Simulation summary

crystal & symmetry & case & functional & E$_{form}$ [eV/atom] & observed \\
\hline
2D layered perovskite Cs$_3$Sb$_2$I$_9$ & - & - & vdW-DF3-opt2 & -0.9 & - \\
Tl$_2$SnS$_3$ & C2/m & - & vdW-DF2 & -0.5 & - \\
cubic CsSnCl$_3$ & Pm-3m & - & B3LYP & -1.6 & - \\
K$_2$AgVS$_4$ & Fddd & - & r²SCAN+D3 & -1.1 & - \\
Li2PbGeS4 & I-42m & - & vdW-DF3-opt2 & -0.9 & - \\
RbClO$_3$ & R3m & - & PBE0 & -0.7 & formation enthalpy = -392 kJ/mol (298 K) \\
zincblende BeSe & - & - & BEEF-vdW & -0.8 & - \\
rocksalt CrN & - & on the r2SCAN structure & RPA & -0.6 & formation enthalpy = -123.1 kJ/mol, or -0.6379 eV/atom (298 K) \\